Calculated properties

Pt2Si3 (space group P63/mmc) was studied in r2SCAN meta-GGA, where its density of states within about 0.2 eV of the Fermi level equals 0.252 states/eV per atom.